First-principles data

HfTaO4 in P-4m2 by PBE -> density of states within about 0.2 eV of the Fermi energy 0.686 states/eV per atom
anatase iridium dioxide by PBEsol -> density of states within about 0.2 eV of the Fermi energy 0.612 states/eV per atom, relative energy E_rel (reference: Pa-3 structure) 228.3 meV per atom